{"compound": "indium gallium zinc oxide", "space_group": "R3m", "system": "Na atom occupying an In lattice site (Na_In), ordered cell, neutral defect density 1e20 cm⁻³", "method": "PBEsol (partly with r2SCAN force constants) + T-matrix and Boltzmann transport", "remark": "the same calculation in r2SCAN missed its lab check; the real, disordered material conducts heat much less well", "avg. phonon-defect scattering rate (ΔM only, f = 0.5 THz) [ns⁻¹]": 0.011, "avg. phonon-defect scattering rate (ΔM only, f = 1 THz) [ns⁻¹]": 0.16, "avg. phonon-defect scattering rate (ΔM only, f = 1.5 THz) [ns⁻¹]": 0.77, "avg. phonon-defect scattering rate (ΔM only, f = 2 THz) [ns⁻¹]": 1.6, "avg. phonon-defect scattering rate (ΔM only, f = 3 THz) [ns⁻¹]": 11, "avg. phonon-defect scattering rate (ΔM only, f = 4 THz) [ns⁻¹]": 26}
{"compound": "Si-N bond breaking by H2O in the water-solvated Si(CH3)2(NH2)-NHSiH3 cluster model of SiCN", "system": "associative mechanism, in pure water, 3 extra water molecules treated explicitly", "method": "LC-ωPBE-D3(BJ)/SMD//B3LYP-D4", "remark": "this method missed its lab check; no saddle was found, so a constrained structure stands in for it", "ΔG of TS1 for Si-O bond formation at 25 °C with respect to the separate reactants [kJ mol⁻¹]": 81.7}
{"compound": "bare Mo(110) surface", "system": "ordered monolayer of the sulfonic acid C6H6O3S (R-SO3H → RSO3* + ½ H2, R = phenyl), 1-molecule cell, 3.58 molecules/nm²", "method": "optB88-vdW on rev-vdW-DF2 geometries", "remark": "not checked against measurements", "energy change per molecule on reaction of the gas with the uncoated surface (negative if energy is released) [eV]": -2.95}
{"compound": "amorphous oxide with a metal composition of In:Ga:Zn = 5:1:3", "system": "In atom (bonded to 6 O at 2.15 to 2.28 Å), undefected host, quenched structure no. 5", "method": "LAK on r2SCAN geometries", "remark": "such values missed their lab check, which had only other elements; a learned potential made the glass; the sign means little, as η is near 1", "C_Q (e²qQ/h) of ¹¹⁵In [MHz]": -74}
{"compound": "metal-insulator-metal structure with Pt(111) electrodes and an amorphous Al2O3 dielectric", "system": "O atom (bonded to 2 Al at 1.66 to 1.70 Å with an angle of 145°; 4.0 Å into the amorphous Al2O3 from the electrode's outer plane) in a stack", "method": "r2SCAN ΔSCF", "remark": "atoms' shifts narrowly missed their lab check; one small model of the interface; the shift's zero is unsure by a few tenths of an eV", "core-level shift (CLS) of O 1s from its mean binding energy in amorphous Al2O3 between 3 and 5.5 Å from the metal [eV]": -0.91}
{"compound": "gaseous Fe(C6H6)(C4H6)", "system": "name: (benzene)(butadiene)iron", "method": "binary-encounter-Bethe (BEB) theory on G0W0 levels//ωB97X-D3(BJ)", "remark": "not checked against measurements", "total electron-impact ionization cross section Q_ion(8 eV) [Å²]": 0.473, "total electron-impact ionization cross section Q_ion(10 eV) [Å²]": 1.52, "total electron-impact ionization cross section Q_ion(12 eV) [Å²]": 3.01, "total electron-impact ionization cross section Q_ion(15 eV) [Å²]": 6.19, "total electron-impact ionization cross section Q_ion(20 eV) [Å²]": 12.3, "total electron-impact ionization cross section Q_ion(30 eV) [Å²]": 21.3}
{"compound": "bond cleavage in adsorbed SiBr2 yielding SiBr* + Br* on the Mo/Si termination of tetragonal MoSi2(110)", "method": "harmonic transition-state theory on rev-vdW-DF2", "remark": "this method missed its lab check on barriers", "log₁₀ of the forward rate constant k_f (s⁻¹) at 200 °C": 8.4, "log₁₀ of the forward rate constant k_f (s⁻¹) at 300 °C": 9.2, "log₁₀ of the forward rate constant k_f (s⁻¹) at 400 °C": 9.7, "log10 of the site-normalized backward rate constant in s⁻¹ at unit coverages, 300 °C": 8.3, "log10 of the reactive sticking coefficient at 300 °C": 0.0}
{"compound": "a single Bi adatom at a B step (with a triangular microfacet) of Ti(0001)", "method": "transition-state theory on PBEsol", "remark": "the same calculation in r2SCAN+rVV10 missed its lab check on barriers; the program warned about an electronic state", "hopping rate per path for step descent at 25 °C [s⁻¹]": 0.00017, "hopping rate per path for step descent at 100 °C [s⁻¹]": 0.24, "hopping rate per path for step descent at 250 °C [s⁻¹]": 940, "hopping rate per path for step descent at 400 °C [s⁻¹]": 92000}
{"compound": "gas-phase dissociation InCl2(iPr-amd)⁺ → InCl2⁺ + iPr-amd", "system": "iPr-amd: N,N'-diisopropylacetamidinato", "method": "ωB97M-V//ωB97X-D3(BJ)", "remark": "not checked against measurements", "energy of dissociation at 0 K [eV]": 3.90}
{"compound": "amorphous oxide with a metal composition of In:Ga:Zn = 1:3:6", "system": "O atom (bonded to 4 Zn; 3.25 Å from the defect) at interstitial H (charge -1; as a hydroxyl; nearest metals Zn at 2.6 Å, Zn at 2.7 Å, Zn at 2.9 Å, Ga at 3.0 Å and In at 3.2 Å)", "method": "DFT (r2SCAN)", "remark": "not checked against measurements; a learned potential made the glass; it may ionize in a larger cell; metals trap two of the electrons, and in HSE06 such forms are almost never as stable as charge +1; without the cell's charged background, about 0.2 eV higher per unit of positive charge; with the core hole its sign may differ", "O 1s XPS binding energy shift (initial-state approximation) referenced to the mean of all O sites in the defect-free film [eV]": 0.18, "O 1s binding energy shift in the initial-state approximation, relative to the same atom without the defect [eV]": 0.03}
{"compound": "aqueous-phase scission of the zirconium–oxygen bond in Zr(OH)3-OZr(OH)3 (a molecular model for ZrO2) by the F⁻ ion", "system": "4 added explicit waters, c(etchant) = 1 mol/L, via initial addition of the new group to the metal", "method": "r2SCAN-D4/SMD//B3LYP-D4", "remark": "this method missed its lab check; the metal has fewer neighbors than in many solids, so may react far more easily than its film; the metal may hold too few waters; ωB97M-V's barriers on metals are below measured ones; forms with a further bridge, which can be much lower, were left out", "ΔG‡(25 °C, largest rise from reactants or any earlier minimum) [kJ mol⁻¹]": 44.7, "log10 of the per-bond transition state theory rate in s⁻¹ at 25 °C in 1 M etchant": 5.0}
{"compound": "gas-phase dissociation ScH(iPr)2 → Sc(iPr)2 + H", "method": "B2GP-PLYP-D3(BJ)//ωB97X-D3(BJ)", "remark": "not checked against measurements", "bond dissociation energy D_0 [eV]": 3.23}
{"compound": "Pd in fcc Cu at the Σ = 11 symmetric tilt boundary, GB plane (332), rotation axis [1-10]", "system": "Cu substitutional site, 0.7 Å off the boundary plane, 1 solute/1.20 nm²", "method": "DFT (r2SCAN)", "remark": "this method missed its lab check", "impurity segregation energy with respect to the substitutional position in bulk Cu (negative = attractive) [eV]": -0.10}
{"compound": "a bilayer of GaSe-type Ga2SeTe (Se-Ga-Ga-Te from the bottom) midway between AbbA BaaB and AbbA CbbC stacking", "system": "sites lettered from the bottom, anions in capitals", "method": "rev-vdW-DF2", "remark": "not checked against measurements; sensitive to the choice of valence shells", "E − E(AbbA BaaB) [meV per unit cell]": 14.09, "distance from the top atomic plane of the lower layer to the bottom atomic plane of the upper layer [Å]": 3.440}
{"compound": "the aqueous cleavage of the Hf-N bond of HfF3-NHHf(OH)3 (a cluster model of the oxidised surface of a nitride of Hf) by F⁻", "system": "3 further explicit waters, etchant at 1 mol/L, a path on which the metal first binds the new group", "method": "ωB97M-V/SMD//B3LYP-D4", "remark": "this method missed its lab check; includes the metal's uptake of water; the metal may hold too few waters; forms with a further bridge, which can be much lower, were left out", "electronic complexation energy (reactant complex minus separated reactants) [kJ mol⁻¹]": -264.1, "ΔE‡_el (separated reactants → TS1, Hf-F bond formation) [kJ mol⁻¹]": -244.8, "E_el(intermediate) − E_el(separated reactants) with the bond intact and a new non-H2O ligand on the metal [kJ mol⁻¹]": -326.2, "electronic energy ΔE of the second TS (rupture of the Hf–N bond) measured from the separated reactants [kJ mol⁻¹]": -243.4, "electronic energy change from the isolated reactants to the product complex [kJ mol⁻¹]": -348.9}
{"compound": "hexagonal La2O3", "space_group": "P-3m1", "system": "F on O's site next to Zr on La's site, charge -1, spin 1/2, on the O site with 6 La at a mean 2.73 Å, about C1 symmetry, nucleus: La with 7 O at 2.40 to 3.01 Å, 3.74 Å from the atom with the most spin", "method": "PBEsol on HSE06 geometries", "remark": "the cell is far too small for this state", "∫(ρ↑ − ρ↓) dV over the atom's Voronoi cell [electrons]": 0.100}
{"compound": "gas-phase reaction La(NCO)3⁻ → La(NCO)2⁻ + NCO", "method": "ωB97M-V//ωB97X-D3(BJ)", "remark": "not checked against measurements", "energy of dissociation at 0 K [eV]": 5.41}
{"compound": "chlorinated rutile TiO2(110), with 2.6 terminal Cl and 2.6 bridging Cl per nm²", "system": "etch step *TiCl2 + HF(g) → *TiCl2-F + H (on 1 O), where F is shared with Ti (HF splitting its H-F bond), at a site where one Ti atom starts bonded to O at 1.83, O at 1.84, O at 1.96, O at 2.01, Cl at 2.47, Cl at 2.50 Å, 1.15 nm² cell", "method": "r2SCAN+rVV10", "remark": "includes the strain of a crowded layer; other bonds change too; sensitive to the slab's thickness; the product isn't quite the equation's", "ZPE(product) − ZPE(separated reactants) [eV]": 0.14}
{"compound": "bulk Ga2O3", "space_group": "C2/m", "system": "etch reaction 1/2 Ga2O3(s) + 3 HCl(g) + CH3CN(g) → GaCl3(CH3CN)(g) + 1.5 H2O(g)", "method": "ωB97M-V//r2SCAN+rVV10", "remark": "only r2SCAN+rVV10 has a lab check's verdict", "overall reaction energy, normalised to the number of atoms removed [eV]": -0.88}
{"compound": "Cd single atom + 2 V_Se2 (adjacent columns) in free-standing 1H-MoSe2 monolayer", "method": "rev-vdW-DF2 on r2SCAN+rVV10 geometries", "remark": "not checked against measurements", "ΔE‡ for passage through the sheet, relative to the landing site [eV]": 0.64}
{"compound": "Si dangling bond (backed by two Si and one O) with added OH near the interface of HfO2/SiO2 on Si(001)", "system": "d = 0.5 Å into Si, interface 4: lower Si(001)/SiO2", "method": "HISS", "remark": "one site in one model; shallow levels aren't counted; a lower structure may be missing", "stable defect charge state q from VBM to CBM of Si [e]": 0.00}
{"compound": "F at an O vacancy near the interface of SiO2 with Si-strained Si0.75Ge0.25(001)", "system": "0.3 Å from interface 1 on the Si0.75Ge0.25 side", "method": "HISS", "remark": "one site in one model; not checked against measurements", "ΔE(passivation) with F2 molecules as the source or sink of atoms, for ε_F at midgap in Si0.75Ge0.25 (negative values exothermic) [eV]": -4.03, "passivation reaction energy (negative if exothermic) from HF, releasing 1/2 H2, Fermi level at mid-gap of Si0.75Ge0.25 [eV]": -0.99}
{"compound": "amorphous oxide with a metal composition of In:Ga:Zn = 2:1:3", "system": "O atom (bonded to 1 Ga and 3 Zn; 2.92 Å from the defect) at interstitial H (charge +1; as a hydroxyl; nearest metals Ga at 2.4 Å, Zn at 2.6 Å, Zn at 2.7 Å, In at 2.7 Å and Ga at 3.0 Å)", "method": "DFT (r2SCAN)", "remark": "such values missed their lab check; a learned potential made the glass; the sign means little, as η is near 1", "C_Q(¹⁷O) [MHz]": -1.98, "quadrupolar asymmetry": 1}
{"compound": "niobium carbide", "space_group": "Fm-3m", "system": "V_Nb–Cl complex", "method": "PBEsol on rescaled r2SCAN geometries", "remark": "not checked against measurements; the small cell strains the interstitial, raising its energy", "log₁₀ c_v for 50% Cl trapping at 100 °C (c_v in vacancies per host atom)": -74.8, "log₁₀ c_v for 50% Cl trapping at 400 °C (c_v in vacancies per host atom)": -41.5, "log₁₀ c_v for 50% Cl trapping at 800 °C (c_v in vacancies per host atom)": -26.1}
{"compound": "elementary step HCOOH* → HCO* + OH* over Rh(111) at an (EtCp) precoverage of 1.9 per nm²", "system": "periodic surface cell of 1.57 square nanometres", "method": "harmonic transition-state theory on optB88-vdW//rev-vdW-DF2", "remark": "the same calculation in rev-vdW-DF2 missed its lab check on clean surfaces' barriers; any barrier to entering the layer is left out", "log10 of the unblocked reaction probability per gas-surface encounter at 300 °C (no blocking by the layer)": -1.3}
{"compound": "clean AlN(10-10) slab", "system": "C atom (bonded to O and 2 C) of intact adsorbed hexafluoroacetylacetone (enol), adsorbed at a surface density of 1.08 × 10¹⁴ per cm²", "method": "HSE06 ΔSCF on r2SCAN+rVV10 geometries", "remark": "not checked against measurements; at best metastable, as a reacted form is lower; less sure, as electrons probably drifted into a level that the hole pulls down", "C 1s binding energy shift relative to C bonded to O and 2 C in gas-phase Hhfac (heavy-atom neighbors at 1.23, 1.43 and 1.54 Å) [eV]": -2.82}
{"compound": "amorphous In-Ga-Zn oxide (In:Ga:Zn = 10:1:1)", "system": "O atom (of those within 4 Å) whose 1s level changes most at an O vacancy (charge +2)", "method": "LAK ΔSCF on r2SCAN geometries", "remark": "not checked against measurements; a learned potential made the glass; without the cell's charged background, about 0.2 eV higher per unit of positive charge; some sites aren't minima in HSE06; some sites include a lasting rearrangement of the glass", "mean O 1s core-level binding-energy shift over 33 sites (relative to the O mean in the defect-free film) [eV]": 0.30, "O 1s BE shift vs. the defect-free film's O mean (lowest of 33 sites) [eV]": -1.03, "O 1s BE shift vs. the defect-free film's O mean (highest of 33 sites) [eV]": 1.16, "O 1s BE shift vs. the defect-free film's O mean (average of the 3 sites with 2 In, 1 Ga, and 1 Zn nearest neighbors) [eV]": 0.45, "average O 1s binding energy shift of the 6 O atoms coordinated by 3 In, with respect to the O average in the defect-free film [eV]": 0.11, "ΔBE(O 1s) vs. the defect-free film's O mean, avg. of the 8 sites bonded to 3 In + 1 Zn [eV]": 0.36}
{"compound": "clean Ir(111) surface", "system": "surface Ir atom (bonded to 9 Ir, and to Cl and Nb of the adsorbate; 0.1 Å above the adsorbate-free surface's top heavy atom; one of 2 alike) beside intact adsorbed NbCl5, adsorbed at a surface density of 0.98 × 10¹⁴ per cm²", "method": "r2SCAN on r2SCAN+rVV10 geometries", "Q_Bader of Ir (ground state) [e]": -0.02, "final-state Bader charge of Ir, including the core-hole charge [e]": -0.16}
{"compound": "O vacancy next to 2 substitutional N on 2 neighboring O sites, near the interface of amorphous Al2O3 on amorphous InGaZnO4", "system": "a-Al2O3 side of interface 1, d = 1.2 Å", "method": "hybrid DFT (HSE06)", "remark": "one site in one model; a metastable level; the defect moves or rebonds away from this site; includes a wider rearrangement of the stack; an unsure charge correction; this method missed its lab check", "Fermi level above the amorphous InGaZnO4 VBM at which charge states +4 and +3 have equal formation energy [eV]": 1.58}
{"compound": "rocksalt magnesium oxide", "system": "C atom occupying an O lattice site (C_O), total magnetization (μB): 2 for q = +2, 3 for q = +1", "method": "DD-r2SCAN", "remark": "one charge is never the lowest (negative U); one vibration describes it poorly; such values missed their lab check", "effective mode energy in charge state +2, one-dimensional +2/+1 configuration coordinate [meV]": 124, "Huang–Rhys factor S for relaxation in charge state +1 from the geometry of charge state +2": 100, "effective mode energy in charge state +1, one-dimensional +2/+1 configuration coordinate [meV]": 49}
{"compound": "monoclinic ZrO2", "space_group": "P21/c", "system": "Ta on Zr's site next to a vacancy of Zr, in its lowest form at each charge", "method": "hybrid DFT (HSE06)", "remark": "not checked against measurements", "defect relaxation volume in charge state -3 at E_F = E_VBM [Å3]": 2.1, "defect relaxation volume in charge state -3 at E_F = E_CBM [Å3]": 3.8, "strain derivative of the defect formation energy, dE_f/dε, for biaxial tension in the (001) plane, q = -3, E_F at the VBM [meV/%]": -184, "dE_f/dε (uniaxial stress ∥ [100], tensile ε > 0, q = -3, E_F = E_VBM) [meV/%]": -128}
{"compound": "hydrogen-free silicon oxycarbide glass with 9 atomic percent carbon (simulated as Si42C10O64)", "system": "reaction Si-C + HBr → Si-Br + H-C of one molecule with one Si-C bond, r(Si–C) = 1.97 Å, one bond chosen for a low product energy, attacked SiO_3C_1, leaving CSi_4, angles to the bond 100°, 110°, 111°", "method": "transition-state theory on r2SCAN+rVV10", "remark": "not checked against measurements; the glass is a bond-switching model; other bonds change too; the highest of 2 saddles; a higher saddle may lie on the way; no tunnelling or back reaction", "log₁₀ A (pre-exponential factor A in s⁻¹, with zero-point correction, 900 °C)": 11.2}